{"compound": "hcp Ru (21-33) twin boundary", "method": "r2SCAN", "minimum Ru–Ru separation [Å]": 2.44}